Calculated properties

According to GGA-PBEsol, Sr2Pd in No. 139 has an incompressibility of 25 GPa. At the PET-MAD-S 1.6 (machine-learned potential) level, Sn2GeSTe2 in No. 156 shows an incompressibility of 28 GPa. At the PET-MAD-S 1.6 (machine-learned potential) level, kesterite Ag2ZnSiS4 shows an incompressibility of 63 GPa. At the GGA-PBEsol level, Na2CdZrO4 in I-4 shows an incompressibility of 60 GPa. According to HSE06, SrLaAg2Pb2 in P-3m1 has an incompressibility of 43 GPa. According to rVV10, Sn2TiTe6 in R-3 (remark: doubtful: it relaxed to a cell whose proportions differ from the given one's by over 8%) has an incompressibility of 39 GPa. According to MACE-MPA-0 (machine-learned potential), Hf4ZnC2P in No. 187 has an incompressibility of 126 GPa. According to MACE-MPA-0 (machine-learned potential), FeCo5Ge2 in I4/mmm has an incompressibility of 195 GPa. According to LDA, pyrite-type MgSe2 in No. 205 has an incompressibility of 59 GPa. At the EAM (force field) level, Pt2AuCu2 in No. 12 shows an incompressibility of 202 GPa. At the r²SCAN level, ZrTiGe2O8 in No. 71 shows an incompressibility of 231 GPa. According to rev-vdW-DF2, Te2As2S in No. 166 has an incompressibility of 38 GPa.